DFT results

| Compound | Space group | System | Functional | Remark | Result |
|---|---|---|---|---|---|
| C | Fd-3m | Cu on C's site | DD-RSH-CAM | - | distance between Cu and its nearest neighbor C in the +2 charge state 1.80 Å; distance of the Cu atom from the lattice site, charge +2 0.06 Å; distance between Cu and its nearest neighbor C in the +1 charge state 1.80 Å; distance of the Cu atom from the lattice site, charge +1 0.05 Å; distance between Cu and its nearest neighbor C in the 0 charge state 1.79 Å; distance of the Cu atom from the lattice site, charge 0 0.00 Å |
| bare Ru(0001) following fluorine adsorption, 4.0 × 10¹⁴ cm⁻² F added | - | 0.76 nm² surface cell | r2SCAN+rVV10 | - | back bonds broken per computational cell 0.0 |
| m-HfO₂ | - | carbon–vacancy complex (C_{O}–V_{O}), charge -1, spin 1/2, on the O site with 4 Hf at a mean 2.20 Å and the O site with 3 Hf at a mean 2.08 Å, about C1 symmetry, nucleus: O with 3 Hf at 2.05 to 2.14 Å, 3.61 Å from the atom with the most spin | HSE06 | - | oxygen-17 hyperfine interaction tensor eigenvalue closest to zero -8.11 MHz; ¹⁷O HFC principal value A_ii (second largest in magnitude) -8.26 MHz; largest-magnitude principal value of the ¹⁷O hyperfine tensor -16.3 MHz; A_iso^core(¹⁷O) 1.93 MHz |
| amorphous SiO₂ surface bearing 4.1 OH groups per nm² | - | reaction O-H* + Si2Cl6 → O-SiCl3* + SiHCl3, 1.45 nm² supercell, gas pressure 10 Pa | transition-state theory on ωB97M-V//r2SCAN+rVV10 | r2SCAN+rVV10 missed its lab check on sticking probabilities; a lower path may exist; one patch of a glass that a learned potential made; the slab has a lower form; with estimated vibrations | lg(k/s⁻¹) for the reaction starting from the adsorbed state, 250 °C -5.5 |
| amorphous In-Ga-Zn oxide (In:Ga:Zn = 4:2:3) | - | O atom (neighbours Ga at 1.84 Å (which has 3 O), Zn at 1.90 Å (4 O), In at 2.08 Å (5 O); 2.02 Å from the defect) at an O vacancy holding one H (charge +1; as H on metal; the missing O was bonded to 2 In and 2 Ga; nearest metals Ga at 1.8 Å, Ga at 2.1 Å, In at 2.5 Å, In at 2.5 Å and Zn at 3.2 Å) | r²SCAN | such values missed their lab check; a learned potential made the glass | ¹⁷O NMR quadrupolar coupling parameter C_Q 5.53 MHz; EFG asymmetry parameter η 0.22 |
| unsupported (111) thin film of fluorite-structured CeO₂ (Fm-3m) with 4 cation layers | - | before adsorption | one-shot HSE06 on r2SCAN+rVV10 orbitals and geometries | not checked against measurements | specific surface energy (mean of both faces) 0.81 J/m²; energy relative to the bulk cubic (fluorite, Fm-3m) phase 321.1 meV per cation |
| single Sn atom on suspended graphene with a hexavacancy (one C6 ring missing) whose 6 rim atoms are each saturated with one F | - | - | RPBE on r2SCAN+rVV10 geometries | the same calculation in r2SCAN+rVV10 missed its lab check; the highest hop lies on one face, not in the crossing | energy at the penetration transition state, referenced to the free atom 0.69 eV; ΔE_TS for passing through the sheet (ref. adatom on pristine sheet) 0.66 eV |
| InGaZnO₄ with an amorphous structure | - | metal with a share of the trapped electrons at interstitial H (charge -1; with two electrons trapped on metals) | LAK on r2SCAN geometries | such values missed their lab check, which had only other elements; a learned potential made the glass; some sites may ionize in a larger cell; some sites aren't minima in HSE06; most sites include a lasting rearrangement of the glass; most sites are probably less stable than at charge +1 | mean absolute nuclear quadrupole coupling constant C_Q of indium-115 across the 32 sites with 4 bonded oxygen neighbours 276 MHz; mean absolute nuclear quadrupole coupling constant C_Q of indium-115 across the 14 sites with 5 bonded oxygen neighbours 215 MHz |
| bare RuAl(110) surface | - | surface Ru atom (bonded to 6 Al and 4 Ru, and to 2 Cl of the adsorbate; 0.2 Å above the adsorbate-free surface's top heavy atom) beside reacted MoCl5 (split into Cl4Mo (on Al and Ru) and Cl (on Al and Ru)), adsorbate coverage of 1.00 per nm² | r2SCAN on r2SCAN+rVV10 geometries | other products may be lower | ground-state QTAIM charge of Ru -1.17 e; Bader charge of Ru with the core hole (hole charge included) -1.08 e |
| gas-phase dissociation TaCl5(thf) → TaCl5 + THF | - | thf: tetrahydrofuran | ωB97M-V//ωB97X-D3(BJ) | not checked against measurements | ΔE_diss(0 K) 1.16 eV |
| intermetallic PtAl₂(210) surface | Fm3̄m | outer planes as cut: Pt/Al2/Pt/Al2 at depths of 0.0/0.7/1.3/2.0 Å | r2SCAN+rVV10//rev-vdW-DF2 | not checked against measurements | specific surface energy (at mid-range chemical potentials) 2.10 J/m² |
| 3C-GaP | - | copper on the gallium site (Cu_{Ga}), defect charge -2, concentration 1e20 cm⁻³, carrier-phonon scattering not included | HSE06 (partly with r2SCAN force constants) + T-matrix and Boltzmann transport | the same calculation in r2SCAN missed its lab check on dopants that give free carriers; the defect's scattering is probably a little low; the change in the bonds probably reaches beyond the atoms calculated | suppression of the phonon thermal conductivity at 300 K 28 %; extra thermal resistivity at T = 300 K 3.3 m K/kW |